* orthorhombic GaScS₃ in Cmc2₁: derived from HSE06, and from the study of doping limits (r2SCAN+rVV10, against HSE06's band edges) energy span from the hole-doping limit to the electron-doping limit 2.37 eV
* monoclinic HgCu₂SiSe₃S in Cm: derived from HSE06, and from the study of doping limits (r2SCAN, against HSE06's band edges) energy span from the hole-doping limit to the electron-doping limit 0.71 eV
* hexagonal W₆TaKS₁₄ in P-6: derived from HSE06, and from the study of doping limits (r2SCAN+rVV10, against HSE06's band edges) energy span from the hole-doping limit to the electron-doping limit 0.01 eV
* monoclinic Al₆Cd₂Te₁₁ in P2₁: derived from HSE06, and from the study of doping limits (r2SCAN+rVV10, against HSE06's band edges) energy span from the hole-doping limit to the electron-doping limit 0.16 eV
* KInGe4Se6S4 in I-4: derived from HSE06, and from the study of doping limits (r2SCAN+rVV10, against HSE06's band edges) energy span from the hole-doping limit to the electron-doping limit 0.54 eV
* Li2MgGeSe4 in P21: derived from HSE06, and from the study of doping limits (r2SCAN+rVV10, against HSE06's band edges) energy span from the hole-doping limit to the electron-doping limit 0.59 eV
* CuGa5S8 in P-42m: derived from HSE06, and from the study of doping limits (r2SCAN+rVV10, against HSE06's band edges) energy span from the hole-doping limit to the electron-doping limit 1.12 eV
* triclinic Al₂CuLiGe₄N₈ in P1: derived from HSE06, and from the study of doping limits (r2SCAN, against HSE06's band edges) energy span from the hole-doping limit to the electron-doping limit 0.92 eV
* triclinic Al₇BeMgLi₃Sb₄Te₈ in P1: derived from HSE06, and from the study of doping limits (r2SCAN+rVV10, against HSE06's band edges) energy span from the hole-doping limit to the electron-doping limit 0.20 eV
* trigonal ZnMg₁₁Se₁₂ in P3m1: derived from HSE06, and from the study of doping limits (r2SCAN+rVV10, against HSE06's band edges) energy span from the hole-doping limit to the electron-doping limit 1.50 eV
* orthorhombic SnAlCaN₃ in Pmc2₁: derived from HSE06, and from the study of doping limits (r2SCAN, against HSE06's band edges) energy span from the hole-doping limit to the electron-doping limit 0.53 eV
* NaMg2GaTe4 in Pnma: derived from HSE06, and from the study of doping limits (r2SCAN+rVV10, against HSE06's band edges) energy span from the hole-doping limit to the electron-doping limit 0.76 eV